r2SCAN+rVV10 gives the ligand transfer F* + CCl4 → Cl* + CFCl3, which hands Cl to a top Si atom (originally bonded to 3 O and 1 F) on a-SiO$_{2}$ with an areal fluorine density of 4.1×10¹⁴ cm⁻² (surface unit cell of 1.45 nm²) (remark: not checked against measurements; one patch of a glass that a learned potential made; the surface is metastable, as it has a lower form) an energy of adsorption before the reaction step (negative if bound) of -0.50 eV, a net reaction energy including product desorption, relative to the separated reactants of 0.31 eV, an energy of the adsorbed product state with respect to the separated reactants of 0.08 eV and a reaction energy of the product desorption step of 0.23 eV. ωB97M-V//r2SCAN+rVV10 predicts that the etch step (*Ge)(*GeF)2GeF + MeOH(g) → (*Ge)(*GeF)2Ge(OCH3) + HF(g) (MeOH replacing F) on Ge(110) with one F on each top Ge atom (surface unit cell of 1.36 nm²) (remark: not checked against measurements) has an energy of adsorption before the reaction step (negative if bound) of -0.75 eV, a net reaction energy including product desorption, relative to the separated reactants of -0.10 eV, an energy of the adsorbed product state with respect to the separated reactants of -0.46 eV and a reaction energy of the product desorption step of 0.36 eV. rev-vdW-DF2//r2SCAN+rVV10 predicts that the etch step (*Si)2(*SiCl)SiCl + Cl(g) → (*Si)2SiCl2 + *SiCl• (Cl• breaking the Si-Si dimer bond; biaxially strained by -2%) on Si(100)-(2×1):Cl with one Cl on each dimer atom (surface unit cell of 1.14 nm²) (remark: not checked against measurements; without the halogen atom's spin-orbit coupling) has an energy of adsorption before the reaction step (negative if bound) of -0.42 eV and a product energy with respect to the separated reactants of -1.36 eV. HSE06-D3(BJ)//r2SCAN+rVV10 with a ωB97M-V cluster correction gives the reaction N-SiH2(NMe2)* + NH3 → N-SiH2(NH2)* + HNMe2 (co-reactant's ligand exchange; following N-H* + SiH2(NMe2)2 → N-SiH2(NMe2)* + HNMe2; the grafted Si is bonded to one NH of the surface) on β-Si$_{3}$N$_{4}$(0001) (NH$_{2}$: 6.0/nm², NH: 6.0/nm²) (1.50 nm² surface cell) (remark: not checked against measurements) an energy change on reactant adsorption (adsorbed minus separated) of -0.27 eV, an energy of the separated products relative to the separated reactants of 0.12 eV, a pre-desorption reaction energy E$_{rxn}$ (vs. separated reactants) of -0.12 eV and an energy cost of releasing the product molecule from the surface into the gas phase of 0.24 eV. r2SCAN+rVV10 gives the ligand transfer F* + TiCl4 → Cl* + TiFCl3, which hands Cl to a top La atom (originally bonded to 9 F; already with 1 Cl in place of as many F) on LaF$_{3}$(0001) slab (surface unit cell of 1.33 nm²) (remark: not checked against measurements; other bonds change too) an energy of adsorption before the reaction step (negative if bound) of -1.28 eV, a net reaction energy including product desorption, relative to the separated reactants of -0.35 eV, an energy of the adsorbed product state with respect to the separated reactants of -1.61 eV and a reaction energy of the product desorption step of 1.26 eV. RPBE//r2SCAN+rVV10 predicts that the reaction Si-H* + InMe3 → Si-InMe2* + CH4 (ligand exchange on a hydrogen-ended surface) on H-terminated Si$_{0.5}$Ge$_{0.5}$(100)-(2×1) with one H per dimer atom (surface cell area 1.22 nm²) (remark: not checked against measurements; one random arrangement of the alloy) has an energy of adsorption before reaction, with negative values for bound states of 0.34 eV, an overall reaction energy, from separated reactants to separated products of -0.75 eV, a pre-desorption reaction energy, from separated reactants to adsorbed products of -0.68 eV and an E$_{des}$ (product) of -0.07 eV. r2SCAN+rVV10 gives the reaction O-H* + P(NMe2)3 → O-P(NMe2)2* + HNMe2 (first ligand exchange) on hydroxylated α-Al$_{2}$O$_{3}$(0001) surface bearing 15.3 bridging OH per nm² (1.37 nm² surface cell) (remark: not checked against measurements) an energy change on reactant adsorption (adsorbed minus separated) of -0.84 eV, an energy of the separated products relative to the separated reactants of -0.48 eV, a pre-desorption reaction energy E$_{rxn}$ (vs. separated reactants) of -1.01 eV and an energy cost of releasing the product molecule from the surface into the gas phase of 0.52 eV. ωB97M-V//r2SCAN+rVV10 predicts that the ligand transfer F* + AlCl(CH3)2 → Cl* + AlF(CH3)2, which hands Cl to the added Zr atom (originally bonded to 6 F; already with 2 Cl in place of as many F) on β-ZrF4(100) with one added ZrF4 unit (1.54 nm² cell) (remark: not checked against measurements) has an energy of adsorption before the reaction step (negative if bound) of -1.72 eV, a net reaction energy including product desorption, relative to the separated reactants of 0.20 eV, an energy of the adsorbed product state with respect to the separated reactants of -0.89 eV, a reaction energy of the product desorption step of 1.09 eV and a reaction energy ΔE = E(separated products) − E(separated reactants), lowest-energy surface structure found of 0.08 eV. r2SCAN+rVV10 predicts that the ligand transfer F* + AlH(CH3)2 → H* + AlF(CH3)2, which hands H to a top Al atom (originally bonded to 5 F) on glassy AlF$_{3}$ (surface unit cell of 1.39 nm²) (remark: not checked against measurements; one site of one small amorphous model) has an energy of adsorption before the reaction step (negative if bound) of -2.00 eV, a net reaction energy including product desorption, relative to the separated reactants of -0.14 eV, an energy of the adsorbed product state with respect to the separated reactants of -1.46 eV and a reaction energy of the product desorption step of 1.32 eV. HSE06-D3(BJ)//r2SCAN+rVV10 predicts that the ligand transfer F* + SiCl4 → Cl* + SiFCl3, which hands Cl to the added Zn atom (originally bonded to 5 F) on ZnF$_{2}$(110) with a single extra ZnF$_{2}$ formula unit (surface unit cell of 1.65 nm²) (remark: not checked against measurements) has an energy of adsorption before the reaction step (negative if bound) of -0.74 eV, an energy of the adsorbed product state with respect to the separated reactants of -1.46 eV and a reaction energy ΔE = E(separated products) − E(separated reactants), lowest-energy surface structure found of -0.96 eV. HSE06-D3(BJ)//r2SCAN+rVV10 gives the etch step *TiF + HF(g) → *TiF-F + H (on 1 O) (HF splitting its H-F bond; once the site has reacted with 1 HF) on bare rutile TiO2(110) (1.15 nm² cell) (remark: not checked against measurements; sensitive to the slab's thickness) an energy of adsorption before the reaction step (negative if bound) of -0.81 eV and a product energy with respect to the separated reactants of -0.18 eV. r2SCAN+rVV10 gives the etch step CH3F(g) → CH3 (on 1 Mo) + F (on 1 Mo) (CH3F breaking its C-F bond) on clean β-Mo$_{2}$N(001) (surface unit cell of 1.44 nm²) (remark: not checked against measurements; its electronic state is in doubt; r2SCAN+rVV10's magnetism here may be an artefact; the surface is metastable, as it has a lower form) an energy of adsorption before the reaction step (negative if bound) of -0.58 eV. r2SCAN+rVV10 predicts that the reaction AlCl3(g) + NH2* → NH(AlCl2)* + HCl(g) (exchange with a surface group; the two bonds swap partners) at a surface Al atom on otherwise adsorbate-free AlN(10-10) (a neighbouring N is H-terminated, 1.23 nm² supercell) (remark: not checked against measurements) has an energy change on reactant adsorption (adsorbed minus separated) of -3.31 eV and an energy of the separated products relative to the separated reactants of -1.74 eV. HSE06-D3(BJ)//r2SCAN+rVV10 gives the ligand transfer O* + CF4 → O-CF3* + F*, which hands F to a top Hf atom (originally bonded to 5 O) on adsorbate-free amorphous HfO$_{2}$ (surface unit cell of 1.19 nm²) (remark: not checked against measurements; one patch of a glass that a learned potential made) an energy of adsorption before the reaction step (negative if bound) of -0.34 eV, a product energy with respect to the separated reactants of -2.02 eV and a minimum ΔE$_{rxn}$ over the sites sampled (separated reactants → product) of -2.88 eV. rev-vdW-DF2//r2SCAN+rVV10 gives the reaction Bi(CH3)3(g) → Bi(CH3)2* + CH3* (dissociative adsorption; Bi(CH3)2 goes to the As atom and CH3 to the In atom) at two bonded surface atoms (bare In and bare As) on bare InAs(110) (surface cell area 1.57 nm²) (remark: not checked against measurements) an energy of adsorption before reaction, with negative values for bound states of -0.68 eV and an E$_{rxn}$ (product vs. separated reactants) of -1.02 eV. HSE06-D3(BJ)//r2SCAN+rVV10 gives the etch step CCl4(g) → CCl3 (on 2 Mg) + Cl (on 2 Mg), where the CCl3 is held only through its Cl, with no bond from its C to the surface (CCl4 breaking its C-Cl bond) on clean (100) facet of MgO (1.41 nm² supercell) (remark: not checked against measurements) an energy change on adsorption of the intact reactant (negative if bound) of -0.69 eV. r2SCAN+rVV10 predicts that the reaction O-H* + AlMe3 → O-AlMe2* + CH4 (first ligand exchange) on GaAs(110), with one OH on each top Ga and one H on each top As (1.35 nm² cell) (remark: not checked against measurements) has an energy of adsorption before reaction, with negative values for bound states of -1.58 eV, an overall reaction energy, from separated reactants to separated products of -2.71 eV, a pre-desorption reaction energy, from separated reactants to adsorbed products of -2.91 eV and an E$_{des}$ (product) of 0.20 eV. HSE06-D3(BJ)//r2SCAN+rVV10 predicts that the ligand transfer Cl* + SiI(CH3)3 → I* + SiCl(CH3)3, which hands I to a top Mg atom (originally bonded to 5 Cl) on MgCl$_{2}$(10-14) slab (surface unit cell of 1.56 nm²) (remark: not checked against measurements) has an energy of adsorption before the reaction step (negative if bound) of -0.76 eV, a net reaction energy including product desorption, relative to the separated reactants of -0.11 eV and an energy of the adsorbed product state with respect to the separated reactants of -0.20 eV. ωB97M-V//r2SCAN+rVV10 predicts that the etch step HF(g) → F (on 1 In) + H (on 1 O) (HF splitting its H-F bond, starting over In and O) on surface-fluorinated bixbyite In$_{2}$O$_{3}$(111) (F coverage: 10.1 atoms/nm²) (surface unit cell of 1.78 nm²) (remark: not checked against measurements; the surface has many forms, and lower ones may exist) has an energy of adsorption before the reaction step (negative if bound) of -1.01 eV and a product energy with respect to the separated reactants of -0.54 eV. ωB97M-V//r2SCAN+rVV10 predicts that the ligand transfer F* + Hhfac → hfac* + HF, which hands hfac to a top Ga atom (originally bonded to 3 N and 3 F) on GaN(0001), with three F for every four top Ga atoms (1.40 nm² cell) (remark: not checked against measurements; other bonds change too; the polar slab has an unscreened field) has an energy of adsorption before the reaction step (negative if bound) of -2.04 eV, a net reaction energy including product desorption, relative to the separated reactants of -1.33 eV, an energy of the adsorbed product state with respect to the separated reactants of -2.67 eV and a reaction energy of the product desorption step of 1.34 eV.